First-principles data

According to PBEsol ΔSCF on r2SCAN+rVV10 geometries, a Cl atom (in Cl5Si2; bonded to Si, and to Hf of the surface) of reacted Si2Cl6 (split into Cl5FSi2 (with F from the slab, on Hf) and Cl (on Hf)) on amorphous HfO2 with 6.7 F per nm² (coverage 0.84 per nm²) (remark: not checked against measurements; one small patch, and a learned potential made the glass; the surface is metastable, as it has a lower form; other products may be lower) has a Cl 2p3/2 binding energy minus that of Cl bonded to Si in gaseous Si2Cl6 of -0.04 eV.
According to HSE06 ΔSCF on r2SCAN+rVV10 geometries, a Cl atom (bonded to Ta, and to Ti of the surface; one of 2 alike) of intact adsorbed TaCl5 on bare anatase TiO2(101) (coverage 0.86 per nm²) (remark: not checked against measurements) has a ΔBE Cl 2p3/2 vs. gaseous TaCl5 reference averaged over 5 Cl atoms bonded to Ta of -1.95 eV.
At the PBEsol ΔSCF on r2SCAN+rVV10 geometries level, a Cl atom (in Cl4Mo; bonded to Mo, and to Ir of the surface; one of 3 alike) of the adsorbed product of the step MoCl5 → MoCl4* + Cl* on bare Ir(111) (coverage 0.98 per nm²) (remark: not checked against measurements; the product may have lower forms) shows a ΔBE(Cl 2p3/2) vs. Cl bonded to H in HCl(g) (adsorbate-free surface work function Φ added) of -3.28 eV.